Calculations on a Zn atom (bonded to 4 O at 1.92 to 2.07 Å) in InGaZnO4 in a low-density amorphous state at 4.75 g/cm³ (melt-quench model no. 7, without defects) with HSE06 on r2SCAN geometries (remark: such values missed their lab check; a learned potential made the glass) yield a nuclear quadrupole coupling constant C_Q of ⁶⁷Zn of 44.9 MHz.